DFT results

Within LAK on r2SCAN geometries, a Ga atom (with a share of the trapped electrons; neighbours O at 1.86, 1.92 and 1.96 Å; nearest metal Ga at 2.49 Å; 1.59 Å from the defect) at an O vacancy (charge 0; the missing O was bonded to 3 Ga; nearest metals Ga at 1.6 Å, Ga at 1.6 Å, Ga at 1.9 Å, Ga at 3.4 Å and Ga at 3.5 Å) in am-Ga$_2$O$_3$ (remark: such values missed their lab check; a learned potential made the glass) is found to have a ⁷¹Ga quadrupolar coupling constant C_Q of -21.4 MHz and an EFG asymmetry parameter η of 0.58.